First-principles data

Crystal	Symmetry	System	Method	Remark	m_e* [m_e]
C8H7BrSe2	P-1	-	r²SCAN+D3(BJ)	-	2.30
BaSi7P10	P1	+0.8% biaxial strain in the (001) plane	r2SCAN	-	0.36
KH3Cu2S2O10	C2/m	-	r2SCAN	doubtful	8.65
monoclinic InLuCl2Br4	C2	-	optB88-vdW	-	0.78